Computed values

Q: What does PBEsol give for Pb2MgZnS4 (Pmmm)?
A: The V/N is 21.7 A^3/atom.

Task: estimate the PET-MAD-S 1.6 (machine-learned potential) result for Y4PtGa3 (Imm2, #44) (under 1.5 GPa).
Answer: V/N 23.0 A^3/atom

Task: estimate the PET-MAD-S 1.6 (machine-learned potential) result for ZrSiC2 (Pmc21, #26).
Answer: V/N 13.0 A^3/atom

Q: What does PBEsol give for ordered Sc0.625Ga0.375N (Cmm2, #35)?
A: The V/N is 10.6 A^3/atom.

Task: estimate the r2SCAN result for Zr5Zn2Al (I4/mmm, #139).
Answer: V/N 19.7 A^3/atom

Q: What does MACE-MPA-0 (machine-learned potential) give for Na2VS2F (C2/m)?
A: The V/N is 16.8 A^3/atom.

Task: estimate the HISS result for La2Pd4Ga3Si (P-4m2).
Answer: V/N 19.3 A^3/atom

Task: estimate the PET-OMAD-S (machine-learned potential) result for Cu3AlTe4 (I-42m) (+2% uniaxial strain along [001]).
Answer: V/N 25.8 A^3/atom

Q: What does PET-OMat-S (machine-learned potential) give for NiCo3Ge3Si (R3, #146)?
A: The V/N is 12.2 A^3/atom.

Q: What does HSE06 give for Ni5Cu3 (Cmmm) (remark: doubtful: it relaxed to a cell whose proportions differ from the given one's by over 8%)?
A: The V/N is 11.7 A^3/atom.

Task: estimate the PBEsol result for TiTaCo3Ir (R3m, #160).
Answer: V/N 12.9 A^3/atom

Q: What does HSE06 give for BaMgSeSO8 (R3, #146) (under 7.5 GPa)?
A: The V/N is 12.0 A^3/atom.